| compound | case | method | remark | result |
|---|---|---|---|---|
| CH2NC adsorbed on N-terminated ε-TaN(10-11) | - | rev-vdW-DF2 | - | q_Bader(ads) -1.40 e; work-function difference between the surface with and without the adsorbate, one adsorbate per 1.12 nm² 0.19 eV; maximum harmonic vibrational wavenumber of the adsorbate 3063 1/cm |
| AlCl3 adsorbed on bare monoclinic ZrO2(-111) | coverage 0.75 per nm², intact | r²SCAN+rVV10 | at best metastable, as a reacted form is lower in r2SCAN+rVV10 | total Bader charge summed over the adsorbate atoms, net of nuclear charge 0.07 e; E_vac(after adsorption) − E_vac(before adsorption) 0.79 eV |
| BH₃ on amorphous Al₂O₃ with 7.2 OH/nm² | coverage 0.90 per nm², intact | r²SCAN+rVV10 | one small patch, and a learned potential made the glass; the surface is metastable, as it has a lower form; a bond of the surface opens | total Bader charge summed over the adsorbate atoms, net of nuclear charge -0.04 e; E_vac(after adsorption) − E_vac(before adsorption) 0.15 eV |
| dicobalt hexacarbonyl tert-butylacetylene adsorbed on bare Mo(110) | coverage 0.65 per nm², intact | r²SCAN+rVV10 | partly dissociated, with a bond stretched by over 18% | total Bader charge summed over the adsorbate atoms, net of nuclear charge -4.99 e; work function shift upon adsorption 0.00 eV |
| SiClOCH(CH₂N(CH₃)₂)(CH₃)* on NiSi(111) (Ni/Si termination) | - | rev-vdW-DF2 | - | q_Bader(ads) -0.17 e; work-function difference between the surface with and without the adsorbate, one adsorbate per 1.16 nm² -0.91 eV; maximum harmonic vibrational wavenumber of the adsorbate 3050 1/cm |
| CO on amorphous SiO₂ with 4.1 OH/nm² | coverage 0.69 per nm², intact | r²SCAN+rVV10 | one small patch, and a learned potential made the glass; the surface is metastable, as it has a lower form | total Bader charge summed over the adsorbate atoms, net of nuclear charge 0.02 e; E_vac(after adsorption) − E_vac(before adsorption) 0.01 eV |
| CH₃C surface species on a CoSi₂(111) slab with silicon termination | - | rev-vdW-DF2 | - | q_Bader(ads) -0.77 e; work-function difference between the surface with and without the adsorbate, one adsorbate per 1.12 nm² -0.54 eV; maximum harmonic vibrational wavenumber of the adsorbate 2979 1/cm |
| SiH3(NiPr2) adsorbed on Si(100)-(2×1), with one F on each dimer atom | coverage 0.85 per nm², intact | r²SCAN+rVV10 | at best metastable, as a reacted form is lower in r2SCAN+rVV10 | total Bader charge summed over the adsorbate atoms, net of nuclear charge 0.10 e; E_vac(after adsorption) − E_vac(before adsorption) -0.65 eV |
| SiH4 adsorbed on bare rutile GeO2(110) | coverage 0.93 per nm², intact | r²SCAN+rVV10 | at best metastable, as a reacted form is lower in r2SCAN+rVV10 | total Bader charge summed over the adsorbate atoms, net of nuclear charge 0.11 e; E_vac(after adsorption) − E_vac(before adsorption) -0.67 eV |
| H₂ adsorbate on a clean Cu₂O(111) substrate | coverage 0.81 per nm², intact | r²SCAN+rVV10 | distant slab atoms move, so it may depend on the cell's size; the surface is metastable, as it has a lower form | total Bader charge summed over the adsorbate atoms, net of nuclear charge 0.02 e; E_vac(after adsorption) − E_vac(before adsorption) -0.31 eV |
| atomic O/Ru(101̄0), clean surface | coverage 1.09 per nm² | r²SCAN+rVV10 | - | total Bader charge summed over the adsorbate atoms, net of nuclear charge -0.89 e; work function shift upon adsorption 0.14 eV; absolute Hirshfeld spin moment of the adsorbate 0.00 Bohr magnetons |
| MoCl₅ adsorbed at the bare (1̄11) face of monoclinic HfO₂ | coverage 0.76 per nm², intact | r²SCAN+rVV10 | at best metastable, as a reacted form is lower in r2SCAN+rVV10 | total Bader charge summed over the adsorbate atoms, net of nuclear charge -0.43 e; E_vac(after adsorption) − E_vac(before adsorption) 0.74 eV; absolute Hirshfeld spin moment of the adsorbate 1.03 Bohr magnetons |
| NHN adsorbed on the Cu(111) surface | - | rev-vdW-DF2 | - | q_Bader(ads) -0.43 e; work-function difference between the surface with and without the adsorbate, one adsorbate per 0.9 nm² -0.22 eV; maximum harmonic vibrational wavenumber of the adsorbate 3044 1/cm |
| ZrCp(NMe2)3 adsorbed on a free monolayer of MoS2 | coverage 0.72 per nm², intact | r²SCAN+rVV10 | - | total Bader charge summed over the adsorbate atoms, net of nuclear charge 0.04 e; E_vac(after adsorption) − E_vac(before adsorption) -0.23 eV |
| CH₂C(C)NC on the mixed cobalt/silicon-terminated CoSi (100) surface | - | rev-vdW-DF2 | - | q_Bader(ads) -1.93 e; work-function difference between the surface with and without the adsorbate, one adsorbate per 1.17 nm² 0.03 eV; maximum harmonic vibrational wavenumber of the adsorbate 3125 1/cm |
| NEt3 adsorbed on β-Si3N4(0001) with 6.0 F and 6.0 NH per nm² | coverage 0.67 per nm², intact | r²SCAN+rVV10 | - | total Bader charge summed over the adsorbate atoms, net of nuclear charge 0.04 e; E_vac(after adsorption) − E_vac(before adsorption) -0.20 eV |
| adsorbed B2 on the Si-terminated (011) facet of PtSi (axes chosen so that b < a < c) | - | rev-vdW-DF2 | - | q_Bader(ads) -0.87 e; work-function difference between the surface with and without the adsorbate, one adsorbate per 1.58 nm² 0.02 eV; maximum harmonic vibrational wavenumber of the adsorbate 1060 1/cm |
| CoCp2 adsorbed on Ir(111), with a quarter layer of O in fcc hollows (2×2) | coverage 0.98 per nm², intact | r²SCAN+rVV10 | - | total Bader charge summed over the adsorbate atoms, net of nuclear charge 0.61 e; work function shift upon adsorption -2.67 eV; absolute Hirshfeld spin moment of the adsorbate 0.00 Bohr magnetons |
| Ta(CO)2 adsorbed on Al-terminated Al3Ta(110) | - | rev-vdW-DF2 | - | q_Bader(ads) -0.54 e; work-function difference between the surface with and without the adsorbate, one adsorbate per 1.4 nm² 0.69 eV; maximum harmonic vibrational wavenumber of the adsorbate 1899 1/cm |
| BuNH2 adsorbed on amorphous Si2N2O with 1.7 NH2, 3.4 OH and 3.4 NH per nm² | coverage 0.85 per nm², intact | r²SCAN+rVV10 | one small patch, and a learned potential made the glass; the surface is metastable, as it has a lower form | total Bader charge summed over the adsorbate atoms, net of nuclear charge 0.11 e; E_vac(after adsorption) − E_vac(before adsorption) -0.21 eV |
| CH₂C(C)O adsorbed on the Pt(111) surface | - | rev-vdW-DF2 | - | q_Bader(ads) -0.24 e; work-function difference between the surface with and without the adsorbate, one adsorbate per 1.29 nm² 0.17 eV; maximum harmonic vibrational wavenumber of the adsorbate 3009 1/cm |
| SiHN(C(CH3)(NCH3))(CH3) adsorbed on Ru/Si-terminated CsCl-type RuSi(110) | - | rev-vdW-DF2 | - | q_Bader(ads) 0.03 e; work-function difference between the surface with and without the adsorbate, one adsorbate per 0.97 nm² -1.60 eV; maximum harmonic vibrational wavenumber of the adsorbate 3084 1/cm |
| SiF₂I surface species on a NbSi₂(101̄2) slab with silicon termination | - | rev-vdW-DF2 | some starts fell apart, so it may be short-lived | q_Bader(ads) -0.44 e; work-function difference between the surface with and without the adsorbate, one adsorbate per 1.53 nm² 0.23 eV; maximum harmonic vibrational wavenumber of the adsorbate 820 1/cm |
| octafluorocyclobutane adsorbed on bare Rh(111) | coverage 1.01 per nm², intact | r²SCAN+rVV10 | - | total Bader charge summed over the adsorbate atoms, net of nuclear charge -0.08 e; work function shift upon adsorption -0.25 eV |